Simulation summary

Q: What does r2SCAN+rVV10 give for C₉H₁₄Cl₂OTi (P2₁, No. 4)?
A: The E_f is -0.3 eV per atom.

Task: estimate the r²SCAN result for Sr2Sn3O8 (P63mc).
Answer: 5s orbital population per Sn atom (occupied states) 0.7, centre of gravity of the occupied Sn 5s states with respect to the top of the valence band -5.92 eV, 5p orbital population per Sn atom (occupied states) 0.9, centre of gravity of the occupied Sn 5p states with respect to the top of the valence band -3.31 eV, 2p orbital population per O atom (occupied states) 5.1 and centre of gravity of the occupied O 2p states with respect to the top of the valence band -1.82 eV

Q: What does r²SCAN give for Mg₈Ir₂Bi₃ (Cmmm, No. 65)?
A: The L* value is 79, the a* value is 1, the b* is 8 and the C* value in CIELAB color space is 8.

Q: What does r²SCAN give for Y2Ti2O7 (Cmc21)?
A: The electron effective mass mn* (density of states) is 7.7 mₑ, the Nc at 300 K is 5.4e+20 cm^-3, the gap to the next-higher conduction band is 0.00 eV, the effective mass (holes) is 5.9 mₑ, the hole density-of-states effective mass is 11 mₑ and the effective density of states in the valence band at 300 K is 9.5e+20 cm^-3.